- KGdP₂O₇ in C2: r²SCAN shifted to the HSE06 gap direct-transition absorption onset at α = 1 × 10⁴ cm⁻¹ 7.45 eV, calculated E_onset − E_g 0.22 eV, direct-transition absorption onset at α = 10 × 10⁴ cm⁻¹ 8.94 eV, absorption coefficient at 589 nm from direct transitions 0.00 per μm, limiting efficiency of a 0.5-micrometre-thick solar cell based on the direct absorption spectrum 0.0 %
- TmCrCl6 in C2: r²SCAN+U+rVV10 shifted to the HSE06 gap (remark: 4f levels left out) direct-transition absorption onset at α = 1 × 10⁴ cm⁻¹ 4.24 eV, calculated E_onset − E_g 0.21 eV, direct-transition absorption onset at α = 10 × 10⁴ cm⁻¹ 4.41 eV, absorption coefficient at 589 nm from direct transitions 0.00 per μm, limiting efficiency of a 0.5-micrometre-thick solar cell based on the direct absorption spectrum 0.0 %
- NaAlSi₃O₈ in P-1: r²SCAN shifted to the HSE06 gap direct-transition absorption onset at α = 1 × 10⁴ cm⁻¹ 7.90 eV, calculated E_onset − E_g 1.03 eV, direct-transition absorption onset at α = 10 × 10⁴ cm⁻¹ 8.76 eV, absorption coefficient at 589 nm from direct transitions 0.00 per μm, limiting efficiency of a 0.5-micrometre-thick solar cell based on the direct absorption spectrum 0.0 %
- In₄Sn₃O₁₂ in P1: r²SCAN shifted to the HSE06 gap direct-transition absorption onset at α = 1 × 10⁴ cm⁻¹ 3.15 eV, calculated E_onset − E_g 0.40 eV, direct-transition absorption onset at α = 10 × 10⁴ cm⁻¹ 4.11 eV, absorption coefficient at 589 nm from direct transitions 0.00 per μm, limiting efficiency of a 0.5-micrometre-thick solar cell based on the direct absorption spectrum 3.9 %
- K2PO3F in Pnma: r²SCAN shifted to the HSE06 gap direct-transition absorption onset at α = 1 × 10⁴ cm⁻¹ 7.56 eV, calculated E_onset − E_g 1.15 eV, direct-transition absorption onset at α = 10 × 10⁴ cm⁻¹ 8.80 eV, absorption coefficient at 589 nm from direct transitions 0.00 per μm, limiting efficiency of a 0.5-micrometre-thick solar cell based on the direct absorption spectrum 0.0 %
- K₂RuF₈ in C2/m: r²SCAN shifted to the HSE06 gap direct-transition absorption onset at α = 1 × 10⁴ cm⁻¹ 3.74 eV, calculated E_onset − E_g 0.19 eV, direct-transition absorption onset at α = 10 × 10⁴ cm⁻¹ 4.94 eV, absorption coefficient at 589 nm from direct transitions 0.00 per μm, limiting efficiency of a 0.5-micrometre-thick solar cell based on the direct absorption spectrum 0.6 %
- CuB₂S₄O₁₆ in P-1: r²SCAN shifted to the HSE06 gap direct-transition absorption onset at α = 1 × 10⁴ cm⁻¹ 5.07 eV, calculated E_onset − E_g 0.63 eV, direct-transition absorption onset at α = 10 × 10⁴ cm⁻¹ 6.29 eV, absorption coefficient at 589 nm from direct transitions 0.00 per μm, limiting efficiency of a 0.5-micrometre-thick solar cell based on the direct absorption spectrum 0.0 %
- Rb₂SnCl₄F₂ in C2/m: r²SCAN+rVV10 shifted to the HSE06 gap direct-transition absorption onset at α = 1 × 10⁴ cm⁻¹ 5.26 eV, calculated E_onset − E_g 0.47 eV, direct-transition absorption onset at α = 10 × 10⁴ cm⁻¹ 5.56 eV, absorption coefficient at 589 nm from direct transitions 0.00 per μm, limiting efficiency of a 0.5-micrometre-thick solar cell based on the direct absorption spectrum 0.0 %